Calculated properties

[Boltzmann equation in r2SCAN] strontium tellurite (SrTeO3) (Pnnm, orthorhombic), temperature: 300: mean phonon Γ/ω at 300 K (r2SCAN BTE) = 7.20 %, ratio of coherence conductivity κ_c to total lattice thermal conductivity κ_L at 300 K (BTE with the r2SCAN functional) = 71.50 %
[DFT (r2SCAN)] Ir1 Sr2(111) (Fm-3m, cubic): vacuum work function = 2.38 eV